DFT results

NbFe4B2 (Cmmm)
functional: MACE-MPA-0 (machine-learned potential)
remark: doubtful: it relaxed to a cell whose proportions differ from the given one's by over 8%
V/N: 10.2 Å³/atom

Ga2Al3P4As (Imm2)
functional: r²SCAN
V/N: 20.8 Å³/atom

Rb5TlCl2Br4 (Cm, no. 8)
functional: PET-OMat-S (machine-learned potential)
V/N: 40.6 Å³/atom

Be2Ge2PSbAs2 (P1)
functional: MACE-MPA-0 (machine-learned potential)
V/N: 20.8 Å³/atom